Simulation summary

[HSE06 hybrid DFT] O dangling bond (backed by one Si) with added H near the interface of SiO2 on Si(001) (model 2), 3.8 Å into the amorphous SiO2 from interface 2 (remark: one site in one model; its depth differs with its charge; a lower structure may be missing; this method missed its lab check): binding energy (positive if bound) relative to interstitial H 5.3 Å into the amorphous SiO2 (Fermi level at the VBM of Si) = 3.62 eV, binding energy (positive if bound) relative to interstitial H 5.3 Å into the amorphous SiO2 (Fermi level at mid-gap of Si) = 3.62 eV, binding energy (positive if bound) relative to interstitial H 5.3 Å into the amorphous SiO2 (Fermi level at the CBM of Si) = 3.26 eV